First-principles data

Calculations on BaY2S4 (Pnma) (at 300 K) with r²SCAN+rVV10 yield a third- to second-order force ratio F3/F2 in percent at classical thermal displacements of 17, a 100 × τ_4ph⁻¹/τ_total⁻¹ for heat-carrying modes of 4 and a percentage of lattice thermal conductivity from wave-like tunnelling of 6.
Calculations on RuY₆O₁₂ (R3̄) (at 600 K) with DFT (r2SCAN) yield a third- to second-order force ratio F3/F2 in percent at classical thermal displacements of 23, a 100 × τ_4ph⁻¹/τ_total⁻¹ for heat-carrying modes of 15 and a percentage of lattice thermal conductivity from wave-like tunnelling of 35.
Calculations on spinel Fe₂ZnO₄ (at 600 K) with r²SCAN+U yield a third- to second-order force ratio F3/F2 in percent at classical thermal displacements of 24, a 100 × τ_4ph⁻¹/τ_total⁻¹ for heat-carrying modes of 12 and a percentage of lattice thermal conductivity from wave-like tunnelling of 8.
With DFT (r2SCAN), we obtain for ZnGdPO (R3̄m) (at 600 K) a third- to second-order force ratio F3/F2 in percent at classical thermal displacements of 24, a 100 × τ_4ph⁻¹/τ_total⁻¹ for heat-carrying modes of 12 and a percentage of lattice thermal conductivity from wave-like tunnelling of 6.
Calculations on Cr₅MgSe₈ (F4̄3m) (at 600 K) with DFT (r2SCAN) yield a third- to second-order force ratio F3/F2 in percent at classical thermal displacements of 27, a 100 × τ_4ph⁻¹/τ_total⁻¹ for heat-carrying modes of 11 and a percentage of lattice thermal conductivity from wave-like tunnelling of 12.
With r²SCAN+rVV10, we obtain for GaInZnTe₂Se₂ (P1) (at 300 K) a third- to second-order force ratio F3/F2 in percent at classical thermal displacements of 19, a 100 × τ_4ph⁻¹/τ_total⁻¹ for heat-carrying modes of 9 and a percentage of lattice thermal conductivity from wave-like tunnelling of 1.
Calculations on LuTiO3 (Pnma) (at 300 K) with r²SCAN+U yield a third- to second-order force ratio F3/F2 in percent at classical thermal displacements of 14, a 100 × τ_4ph⁻¹/τ_total⁻¹ for heat-carrying modes of 10 and a percentage of lattice thermal conductivity from wave-like tunnelling of 11.
Calculations on CuNiF6 (R-3) (at 600 K) with r²SCAN+U yield a third- to second-order force ratio F3/F2 in percent at classical thermal displacements of 27, a 100 × τ_4ph⁻¹/τ_total⁻¹ for heat-carrying modes of 13 and a percentage of lattice thermal conductivity from wave-like tunnelling of 11.